DFT-PBEsol gives the band of the symmetric C-H stretch of CH3 bonded to Si (one mode per cell) at the reacting site after the step O-H* + SiMe2(NMe2)2 → O-SiMe(NMe2)2* + CH4 on alpha-cristobalite SiO2 (101) surface carrying 4.9 × 10¹⁴ single silanols/cm² (A_cell = 1.6 nm²) (remark: not checked against measurements; the product may have lower forms; rough, from few k-points) an in-plane IR intensity per cell (x + y) of 1.0 km/mol.
DFT-PBEsol gives the band of the bend of SiH bonded to two Cl and Si (the higher in wavenumber of 2 such; one mode per cell) at the reacting site after the step SiH2Cl2(g) → SiHCl2* + H* (at two bonded surface atoms (bare Si and bare Si)) on Si(110) covered with hydrogen except at the reacting site (A_cell = 1.3 nm²) (remark: not checked against measurements; the product may have lower forms) an IR intensity per cell with the field normal to the surface of 0.1 km/mol.